Calculated properties

r2SCAN+rVV10 gives a (110) SrTiO3/LaAlO3 perovskite SL (1:1 cation layers per repeat, no external stress) (remark: not checked against measurements) an E − 0.5 E(perovskite SrTiO3) − 0.5 E(perovskite LaAlO3) of 76.3 meV per formula unit.